Computed values

- SrHg3 [P63/mmc]: PBEsol Allen–Dynes logarithmic average frequency 3.2 meV, London magnetic penetration depth of the defect-free crystal 53 nm, coherence length ξ of the defect-free superconductor 199 nm, superconducting gap variation over the Fermi surface 31 %, λ⟨ω²⟩ 31 meV²